Computed values

Task: estimate the DFT-LDA result for HfTa3Si4 (Pmmm) (at 20 GPa).
Answer: density of states within about 0.2 eV of the Fermi level 0.401 states/eV per atom

Task: estimate the DFT-LDA result for Ge3C (P3m1, No. 156) (lattice parameters set to Si3C values).
Answer: density of states within about 0.2 eV of the Fermi level 0.241 states/eV per atom and mean Fermi velocity 6.212 10⁵ m/s

Task: estimate the DFT-LDA result for MoCrC2 (P-3m1, No. 164).
Answer: density of states within about 0.2 eV of the Fermi level 0.434 states/eV per atom and mean Fermi velocity 3.090 10⁵ m/s

Task: estimate the GGA-PBE result for CuInOS (Pmm2, No. 25).
Answer: density of states within about 0.2 eV of the Fermi level 0.192 states/eV per atom and mean Fermi velocity 2.215 10⁵ m/s